DFT results

[HSE06 hybrid DFT] sodium iron hydride Na₆FeH₈ (Fm-3m, cubic): calculated band gap = 2.6 eV
[r2SCAN meta-GGA] Ba-Ag-In compound BaAg₂In₂ (I4/mmm, tetragonal): Drude plasma frequency = 4.23 eV, root-mean-square Fermi velocity = 6.60 ×10⁵ m/s, ρ_0 × λ = 20.8 ×10⁻¹⁶ Ω m², ω_p,min = 4.06 eV, ω_p,max = 4.55 eV, product of bulk resistivity and mean free path (ρ_0λ) along the optimal axis = 20.8 ×10⁻¹⁶ Ω m²
[r2SCAN meta-GGA] thallium zinc indium fluoride TlZnInF₆ (Imma, orthorhombic): electron effective mass m_e* along the b direction = 0.88 m_0, effective electron mass in the a direction = 1.1 m_0, electron m* (∥ c) = 2.4 m_0
[r2SCAN meta-GGA] Ca-Pt-Ga compound Ca₃Pt₈Ga (R3m, rhombohedral): product of resistivity and electron mean free path along the least favourable axis = 20.5 ×10⁻¹⁶ Ω m²